Simulation summary

Q: What does r2SCAN+rVV10 give for (001)-oriented polar orthorhombic Hf0.5Zr0.5O2 (space group Pca2_1) between short-circuited titanium-terminated TiN(111) electrodes (8 cation planes thick, ordered alloy, rock-salt TiN strained to fit the film, abrupt single-domain model, polarization counted from cubic fluorite, with Nb in place of all the outermost cations and 1/2 O added for each outermost cation at its top interface, polarized away from the top interface) (remark: not checked against measurements; the film became distorted at an interface)?
A: The normal component of the electric field within the film (negative if directed against the polarisation) is -7.2 MV/cm.

Q: What does PBEsol on r2SCAN+rVV10 geometries give for a wurtzite Al0.67Sc0.33N(0001) capacitor with short-circuited Mo(110) electrodes (8 cation planes thick, ordered alloy with zigzag chains of the rarer cation, bcc Mo strained to fit the film, abrupt single-domain model, with 1/3 N removed and 1/3 O added for each outermost cation at its top interface, polarized toward the top interface) (remark: not checked against measurements)?
A: The normal component of the electric field within the film (negative if directed against the polarisation) is -0.8 MV/cm.

Task: estimate the RPBE on r2SCAN+rVV10 geometries result for the short-circuited Ir/o-Hf0.5Zr0.5O2/Ir heterostructure (polar Pca2_1 phase, all layers (111)-oriented) (6 cation planes thick, ordered alloy, fcc Ir strained to fit the film, abrupt single-domain model, polarization counted from cubic fluorite, with 1/2 O removed for each outermost cation at its top interface, polarized away from the top interface) (remark: not checked against measurements).
Answer: normal component of the electric field within the film (negative if directed against the polarisation) 1.8 MV/cm

Q: What does r2SCAN+rVV10 give for a ferroelectric Pca2_1 Hf0.5Zr0.5O2(001) film sandwiched between Mo(110) electrodes under short-circuit conditions (8 cation planes thick, ordered alloy, bcc Mo strained to fit the film, abrupt single-domain model, polarization counted from cubic fluorite, with Mo in place of all the outermost cations and 1 O added for each outermost cation at its top interface, polarized toward the top interface) (remark: not checked against measurements)?
A: The normal component of the electric field within the film (negative if directed against the polarisation) is 4.1 MV/cm.